First-principles data

MACE-MPA-0 (machine-learned potential) predicts that GaAl3N2Bi2 (Cmm2) (remark: doubtful: it relaxed to a cell whose proportions differ from the given one's by over 8%) has an energy of formation of -0.34 eV/atom.